DFT results

r2SCAN+U gives Ti$_2$V$_2$O$_7$ (No. 12) a magnetization M of 0.00 μB/atom.
r2SCAN+D4 predicts that Bi3SBr7 (P3m1) has a magnetization M of 0.00 μB/atom.
DFT (r2SCAN) gives KTaSiO5 (C2/c) a magnetization M of 0.00 μB/atom.
DFT (r2SCAN) predicts that V$_3$W$_{13}$SnAs (No. 38) (remark: the magnetic order is undecided) has a magnetization M of 0.00 μB/atom.